Calculated properties

Compound; Space group; System; Theory; Remark; Result
RbAu3Si; R3m; -; TASK; doubtful: the gap is so narrow that the bands may be inverted; electron effective mass 0.11 m_0
ordered GaSe0.5S0.5; -; atomically thin sheet; MS0; -; conduction band minimum below the vacuum level 3.5 eV
In3Ti5; Cmmm; neutral Va_In (next to 4 In and 8 Ti), supercell of 32 atoms; r2SCAN meta-GGA; -; density of states within about 0.4 eV of the Fermi energy 1.155 states/eV per atom
Cs2SnCl6; P-3m1; (10-10) surface, 12.5 Å film; DFT-LDA; doubtful: it includes the strain energy of another functional's geometry; surface formation energy 0.2 J m⁻²